Simulation summary

* Zr3TeSe2 (P-62m, hexagonal): DFT-r2SCAN magnetization M 0.0 μB/atom
* PrNiPbH2 (praseodymium nickel lead hydride) (P6_3/mmc, hexagonal): DFT-r2SCAN (remark: 4f moments left out) magnetization M 0.0 μB/atom
* Mg3WO6 (R3): r2SCAN+U magnetization M 0.0 μB/atom
* NiGe (nickel germanide) (P-62m, hexagonal): DFT-r2SCAN magnetization M 0.0 μB/atom
* CuSbTe2 (R-3m): r2SCAN+rVV10 magnetization M 0.0 μB/atom
* Nb2BAs (P6_3/mmc, hexagonal): DFT-r2SCAN magnetization M 0.0 μB/atom
* Ga2TaO3 (gallium tantalum oxide) (P-31m, trigonal): r2SCAN+rVV10 magnetization M 0.0 μB/atom
* FeNbO4 (iron niobium oxide) (Pbcn, orthorhombic): r2SCAN+U magnetization M 0.0 μB/atom